Calculated properties

With r²SCAN, we obtain for Pt5TlSi (space group P4/mmm) a Bader volume averaged over Pt sites of 18.2 Å³, a Bader volume averaged over Tl sites of 15.8 Å³ and a Bader volume averaged over Si sites of 7.1 Å³. With r²SCAN, we obtain for Hf2Pt9Cu (space group P4/mmm, #123) a Bader volume averaged over Hf sites of 11.2 Å³, a Bader volume averaged over Pt sites of 17.1 Å³ and a Bader volume averaged over Cu sites of 10.4 Å³. With r²SCAN, we obtain for Y2RhSn (space group P2_1/m, #11) a Bader volume averaged over Y sites of 17.2 Å³, a Bader volume averaged over Rh sites of 29.9 Å³ and a Bader volume averaged over Sn sites of 35.4 Å³. Calculations on Y11Mg9Zn4 (space group Cmmm, #65) with r²SCAN yield a Bader volume averaged over Y sites of 21.8 Å³, a Bader volume averaged over Mg sites of 25.7 Å³ and a Bader volume averaged over Zn sites of 37.3 Å³. With r²SCAN, we obtain for Y2W3Si4 (space group P2_1/c, #14) a Bader volume averaged over Y sites of 14.0 Å³, a Bader volume averaged over W sites of 17.8 Å³ and a Bader volume averaged over Si sites of 17.2 Å³. Calculations on NiAsSe (space group P213) with r²SCAN yield a Bader volume averaged over Ni sites of 11.5 Å³, a Bader volume averaged over As sites of 18.1 Å³ and a Bader volume averaged over Se sites of 20.3 Å³. Calculations on EuCO2Cl (space group C2/m, #12) with r²SCAN yield a Bader volume averaged over Eu sites of 18.3 Å³, a Bader volume averaged over C sites of 4.8 Å³, a Bader volume averaged over O sites of 13.4 Å³ and a Bader volume averaged over Cl sites of 27.8 Å³. With r²SCAN, we obtain for cobaltite (cobalt arsenic sulfide) a Bader volume averaged over Co sites of 10.2 Å³, a Bader volume averaged over As sites of 16.2 Å³ and a Bader volume averaged over S sites of 16.6 Å³. With r²SCAN, we obtain for Li6Mg3Zn (space group P21/m) a Bader volume averaged over Li sites of 4.1 Å³, a Bader volume averaged over Mg sites of 39.0 Å³ and a Bader volume averaged over Zn sites of 46.3 Å³. With r²SCAN, we obtain for YCo3Ge2 (space group P6/mmm, #191) a Bader volume averaged over Y sites of 14.7 Å³, a Bader volume averaged over Co sites of 13.8 Å³ and a Bader volume averaged over Ge sites of 14.8 Å³. With r²SCAN, we obtain for Cs4Au7Sn2 (space group R-3m, #166) a Bader volume averaged over Cs sites of 35.8 Å³, a Bader volume averaged over Au sites of 30.0 Å³ and a Bader volume averaged over Sn sites of 28.6 Å³. Calculations on Rb2NaCoH6 (space group Fm-3m, #225) with r²SCAN yield a Bader volume averaged over Rb sites of 25.3 Å³, a Bader volume averaged over Na sites of 10.7 Å³, a Bader volume averaged over Co sites of 11.6 Å³ and a Bader volume averaged over H sites of 10.2 Å³. With r²SCAN, we obtain for MoCr2Pt9 (space group P4/mmm, #123) a Bader volume averaged over Mo sites of 12.1 Å³, a Bader volume averaged over Cr sites of 9.7 Å³ and a Bader volume averaged over Pt sites of 16.5 Å³. Calculations on wurtz-stannite Ag2MnSnS4 with r²SCAN yield a Bader volume averaged over Ag sites of 22.4 Å³, a Bader volume averaged over Mn sites of 14.3 Å³, a Bader volume averaged over Sn sites of 18.6 Å³ and a Bader volume averaged over S sites of 27.8 Å³. With r²SCAN, we obtain for ZnSiP (space group C2/m, #12) a Bader volume averaged over Zn sites of 13.9 Å³, a Bader volume averaged over Si sites of 18.1 Å³ and a Bader volume averaged over P sites of 24.8 Å³. Calculations on Pd4AgZn5 (space group P4/mmm, #123) with r²SCAN yield a Bader volume averaged over Pd sites of 16.7 Å³, a Bader volume averaged over Ag sites of 17.7 Å³ and a Bader volume averaged over Zn sites of 11.6 Å³. Calculations on KTl2SbBr6 (space group R3) with r2SCAN+rVV10 yield a Bader volume averaged over K sites of 21.1 Å³, a Bader volume averaged over Tl sites of 35.6 Å³, a Bader volume averaged over Sb sites of 20.5 Å³ and a Bader volume averaged over Br sites of 40.9 Å³. Calculations on Co7Pt6 (space group R-3m, #166) with r²SCAN yield a Bader volume averaged over Co sites of 9.8 Å³ and a Bader volume averaged over Pt sites of 16.8 Å³. With r2SCAN+rVV10, we obtain for AuSn2Se4 (space group Cc, #9) a Bader volume averaged over Au sites of 25.1 Å³, a Bader volume averaged over Sn sites of 18.9 Å³ and a Bader volume averaged over Se sites of 29.0 Å³. With r²SCAN, we obtain for Zr3V4Fe2 (space group P-1, #2) a Bader volume averaged over Zr sites of 15.5 Å³, a Bader volume averaged over V sites of 15.2 Å³ and a Bader volume averaged over Fe sites of 18.4 Å³. Calculations on MgPdPtCu (space group F-43m, #216) with r²SCAN yield a Bader volume averaged over Mg sites of 5.0 Å³, a Bader volume averaged over Pd sites of 18.3 Å³, a Bader volume averaged over Pt sites of 22.2 Å³ and a Bader volume averaged over Cu sites of 11.5 Å³. Calculations on Sr2LaIrO6 (space group C2/m, #12) with r²SCAN yield a Bader volume averaged over Sr sites of 17.4 Å³, a Bader volume averaged over La sites of 17.8 Å³, a Bader volume averaged over Ir sites of 11.3 Å³ and a Bader volume averaged over O sites of 14.1 Å³. Calculations on TlHgFeF6 (space group P-31c, #163) with r2SCAN+U yield a Bader volume averaged over Tl sites of 31.9 Å³, a Bader volume averaged over Hg sites of 19.6 Å³, a Bader volume averaged over Fe sites of 7.3 Å³ and a Bader volume averaged over F sites of 16.3 Å³. With r2SCAN+rVV10, we obtain for CsAcCdTe3 (space group Cmcm, #63) a Bader volume averaged over Cs sites of 40.6 Å³, a Bader volume averaged over Cd sites of 23.6 Å³, a Bader volume averaged over Ac sites of 27.1 Å³ and a Bader volume averaged over Te sites of 52.0 Å³.